First-principles data

At the HSE06 level, a (100) film of HfTiV2O8 (about 10 Å thick (on the ordered crystal's own axes), with Se for the outermost O) shows a magnetic moment of 0.22 μB/atom. At the rVV10 level, a neutral tin-on-germanium antisite (SnGe) in GeSnTe3 (P-31m) (30-atom cell) shows a near-Fermi-level density of states (DOS, window half-width ≈ 0.4 eV) of 0.420 states/eV per atom. At the HSE06 level, Hg2MgSTe2 (Cm) shows a calculated bandgap of 0.62 eV. According to LDA, the (100) surface plane of yttrium cobalt aluminum carbide (YCo2AlC) (Cmcm) (7.6 Å film) has a near-Fermi-level density of states (DOS, window half-width ≈ 0.2 eV) of 0.789 states/eV per atom. At the HISS level, the (11-20) surface plane of V-Mo compound V3Mo2 (R-3m) (4.2 Å film) (remark: doubtful: it includes the strain energy of another functional's geometry) shows an E_surf of 3.11 J m-2. According to rSCAN, a ruthenium substitutional on germanium (RuGe) in ilmenite-type GeMgO3 (25% Ru) has a cell spin magnetic moment of 2 Bohr magnetons and a maximum atom-resolved spin moment of 1.548 Bohr magnetons. At the vdW-DF-cx level, a neutral yttrium-on-platinum antisite (YPt) (site 4 of 4) in Ca-Y-Pt compound CaY3Pt8 (P3m1) (36-atom cell, from the pure elements) (remark: doubtful: it includes the strain energy of another functional's geometry) shows a defect formation energy of 0.73 eV. According to HSE06, a neutral Ta vacancy (site 1 of 3) in HfTa5C6 (P4/mmm) (48-atom cell) has a near-Fermi-level density of states (DOS, window half-width ≈ 0.4 eV) of 0.229 states/eV per atom.